crystal; system; theory; result
antipolar orthorhombic Pbca HfO2 with a lanthanum cation fraction of 12.5% and a compensating oxygen-vacancy concentration of 3.12% of O sites; Hf28La4O62 SQS supercell, one configuration, matched to the polar phase's (111) plane at -2% biaxial strain, own lowest-energy orientation; r2SCAN+rVV10; "mean La charge state from Bader partitioning, positive for electron loss 2.14 e; mean Hf charge state from Bader partitioning, positive for electron loss 2.71 e; mean O charge state from Bader partitioning, positive for electron loss -1.36 e"
Pca2₁ HfO2 with 6.25% La on cation sites and 3.12% H on anion sites; 0 GPa, Hf30La2O62H2 quasirandom supercell, single configuration; r2SCAN+rVV10; "mean La charge state from Bader partitioning, positive for electron loss 2.12 e; mean Hf charge state from Bader partitioning, positive for electron loss 2.72 e; mean O charge state from Bader partitioning, positive for electron loss -1.36 e; mean H charge state from Bader partitioning, positive for electron loss -0.63 e"
antipolar orthorhombic Pbca HfO2 with a lanthanum cation fraction of 6.25% and a compensating oxygen-vacancy concentration of 1.56% of O sites; Hf30La2O63 SQS supercell, one configuration, matched to the polar phase's (111) plane at -1% biaxial strain, own lowest-energy orientation; r2SCAN+rVV10; "mean La charge state from Bader partitioning, positive for electron loss 2.13 e; mean Hf charge state from Bader partitioning, positive for electron loss 2.72 e; mean O charge state from Bader partitioning, positive for electron loss -1.36 e"
tetragonal (P42/nmc) ZrO2 with La on 3.12% of the cation sites and V on 3.12% of the cation sites; stress-free, one quasi-random Zr30LaVO64 cell; r2SCAN+rVV10; "mean La charge state from Bader partitioning, positive for electron loss 2.15 e; mean Zr charge state from Bader partitioning, positive for electron loss 2.70 e; mean V charge state from Bader partitioning, positive for electron loss 2.31 e; mean O charge state from Bader partitioning, positive for electron loss -1.33 e"
polar Pca2₁ ZrO2 containing La on 6.25% of cation sites together with compensating O-site vacancies on 1.56% of O sites; Zr30La2O63 SQS supercell, one configuration, matched to the polar phase's (111) plane at +2% biaxial strain, own lowest-energy orientation; r2SCAN+rVV10; "mean La charge state from Bader partitioning, positive for electron loss 2.15 e; mean Zr charge state from Bader partitioning, positive for electron loss 2.69 e; mean O charge state from Bader partitioning, positive for electron loss -1.35 e"